According to GGA-PBEsol, BaPbH6 (R-3m) has a C$_{44}$ of 1.48 GPa and a VRH Poisson's ratio of 0.343.
According to LDA, trigonal ReMoS$_2$Te$_2$ (P3m1) (ε$_{biax}$ = -2% in the (0001) plane) has an electronic density of states near the Fermi level (within about 0.2 eV) of 0.386 states/eV per atom.